{"formula": "non-crystalline Te-Ge-Sb (37 at.% Ge and 22 at.% Sb, balance Te)", "xc": "r2SCAN with HSE06's shift", "remark": "a learned potential made the glass", "refractive index n at λ = 1550 nm": 5.180}